Calculated properties

At the hybrid DFT (HSE06) level, TaAsTe in No. 71 shows an E_f of -0.45 eV per atom. According to DFT (PBEsol), Co₃AgAl₄ in No. 123 (pressurized to 6 GPa) has an average volume per atom of 12.0 Å3/atom. At the GW (G₀W₀@HSE06) level, Sc₂In₂GaN₅ in No. 166 shows a computed minimum direct band gap of 2.957 eV. According to hybrid DFT (HSE06), WCu2Al in P4/mmm has a lowest zone-center optical phonon frequency (negative if imaginary) of 132.0 cm^-1. At the RPA@r²SCAN level, In₂CoNiBi₂ in No. 160 shows an E_f of 0.03 eV per atom. In experiments on unstrained Zn3As2 (tetragonal), the band gap is 0.93 eV (300 K). According to hybrid DFT (HSE06), Zn3As2 in P-3m1 (on the lattice of Zn3Sb2) has a computed E_gap of 0.00 eV. According to OFR2, Al₂PAs in No. 31 (remark: doubtful: it includes the strain energy of another functional's geometry) has an E_f of -0.59 eV per atom. At the hybrid DFT (HSE06) level, TiPt2SSe5 in P3m1 (remark: doubtful: it includes the strain energy of another functional's geometry) shows an E_f of -0.73 eV per atom. According to BEEF-vdW, ScHfRuIn in No. 99 has a lowest zone-center optical phonon frequency (negative if imaginary) of 95.87 cm^-1. According to HSE06@PBE, BaAl₂ZrO₆ in No. 14 has a computed E_gap of 5.77 eV. According to DFT (r2SCAN), Ti3WN6 in Cmc21 has a CBM effective mass of 1.25 mₑ. According to MACE-MPA-0 (machine-learned potential), HfZrO₄ in No. 88 (+1% (001) biaxial strain) has an average volume per atom of 11.7 Å3/atom. According to PET-MAD-S 1.6 (machine-learned potential), BaGaCuS₃ in No. 63 has an average volume per atom of 20.5 Å3/atom. According to WC, Cd₆LaSc in No. 123 has a computed E_gap of 0.00 eV. According to r²SCAN+rVV10, C₁₇Fe₅NiO₁₆ in No. 2 (remark: doubtful: the cell isn't fully relaxed) has an E_f of -0.65 eV per atom. At the DFT (r2SCAN) level, Pd₂PtC₂ in No. 5 shows an a of 9.916 angstrom, a cell parameter along the b axis of 5.652 angstrom, a cell parameter along the c axis of 5.187 angstrom, a density of 11.45 g/cm³, an average distance from each atom to its closest neighbor of 2.040 angstrom and a conventional unit-cell parameter β of 120.4 degrees. At the sX-LDA level, Fe₄TiSi₃ in No. 123 shows a computed E_gap of 0.63 eV. At the PET-OMAD-S (machine-learned potential) level, WMo₁₅ in No. 221 shows a polycrystalline P-wave velocity of 5.938 km s⁻¹, a polycrystalline transverse sound velocity of 2.932 km s⁻¹ and an elastic Debye temperature θD of 394.2 K. At the MS1 level, SrPbH₂O₂ClBr in No. 156 (+1.6% strain along the [112̄0] axis, no transverse cell relaxation) shows a computed E_gap of 3.38 eV. According to rev-vdW-DF2, AlPSiS in No. 156 has a K0 of 37 GPa. According to PET-MAD-S 1.6 (machine-learned potential), HgZnSSe in R3m has an E_f of -0.57 eV per atom. At the DFT (PBEsol) level, Ag₄CuAuV₂Te₈ in No. 119 shows a hole effective mass (harmonic mean over directions) of 0.385 mₑ. At the PET-OMat-S (machine-learned potential) level, Ag₇Si₂ in No. 164 shows a c44 of 10.57 GPa, a Poisson's ratio νH in the Hill approximation of 0.441, a polycrystalline P-wave velocity of 3.416 km s⁻¹, a polycrystalline transverse sound velocity of 1.110 km s⁻¹ and an elastic Debye temperature θD of 145.6 K. According to PBEsol+DMFT, Ni4Cu3 in I4/mmm has a largest lasting magnetic moment of any d shell in the paramagnetic regime of 0.286 μB, a max. instantaneous d moment of 1.013 μB and a quasiparticle mass renormalization of 2.112.